Simulation summary

We ran LDA on a Va_Ga⁰ center (site 5 of 8) in ordered GaP₀.₆₂₅Sb₀.₃₇₅ (#6) (32-atom supercell, elemental reference states) (remark: doubtful: it includes the strain energy of another functional's geometry) and found that its E_form is 3.11 eV. When the (110) surface of VN (I41md) (7.5 Å film) is calculated with HISS, the computed direct band gap is 1.352 eV. We ran r2SCAN on a Va_Cu⁰ center in Mg₃AgCu₂ (#123) (24-atom host supercell) and found that its DOS within ~0.4 eV of EF is 0.309 states/eV per atom. We ran HSE06 on a Pt_Rh center in BiRhF₆ (#148) (substitution level 1/4) and found that its computed widest band gap in the vicinity of the Fermi level is 2.085 eV, its computed electronic gap between occupied and empty levels is 2.085 eV, its total spin moment per cell is 1 Bohr magnetons and its highest spin magnetic moment among all atomic sites is 0.631 Bohr magnetons. We ran LDA on the (110) surface plane of Ga (#63) (film thickness 13.1 Å) and found that its work function Φ is 4.21 eV. Experimentally, Ga (Cmce) has a work function of 4.19 eV. We ran r2SCAN+rVV10 on a neutral Se vacancy (site 2 of 4) in HfZr2TaSe8 (P2/m) (24-atom cell, from the pure elements) (remark: doubtful: it includes the strain energy of another functional's geometry) and found that its E_form is 3.86 eV. When a Sb_Ge center in Zr₄Ni₇Ge₆ (#229) (substitution level 1/12) is calculated with r2SCAN+SOC, the DOS within ~0.4 eV of EF is 0.750 states/eV per atom. When a Sc_Mg center (site 2 of 2) in clinopyroxene MgGeO₃ (#15) (substitution level 1/8) is calculated with MS-B86bl (remark: doubtful: it includes the strain energy of another functional's geometry), the substitution energy E_sub is -0.41 eV. When YAgZrS4 (Imma) is calculated with HSE06, the computed widest band gap in the vicinity of the Fermi level is 1.488 eV and the computed electronic gap between occupied and empty levels is 1.488 eV. We ran HSE06 on a Cd_Li center (site 2 of 2) in Li₆CoO₄ (#137) (substitution level 1/24) and found that its computed widest band gap in the vicinity of the Fermi level is 1.885 eV, its computed electronic gap between occupied and empty levels is 1.057 eV, its total spin moment per cell is 11 Bohr magnetons and its highest spin magnetic moment among all atomic sites is 2.566 Bohr magnetons. When a Ca_Sr center in Sr₂Al₃Sn (#166) (substitution level 1/8) is calculated with HSE06 (remark: doubtful: it includes the strain energy of another functional's geometry), the substitution energy E_sub is -0.02 eV. We ran PBEsol on RbNa₂Bi (#225) and found that its average volume per atom is 31.7 Å3/atom. We ran r2SCAN+D4 on O substituting for N in InGaNAs (Pmc21) (1 in 8) and found that its substitution energy E_sub is -2.00 eV. We ran r2SCAN on the (112̄0) surface plane of PdNiF₆ (#148) (film thickness 12.3 Å) and found that its computed E_gap is 0.83 eV. We ran r2SCAN on Ti₆SnPb (#210) and found that its formation energy from the elements is -0.24 eV atom⁻¹. When a Va_La⁰ center in MgLaAu₄Zn₂ (#166) (32-atom host supercell) is calculated with HSE06, the DOS within ~0.4 eV of EF is 0.355 states/eV per atom.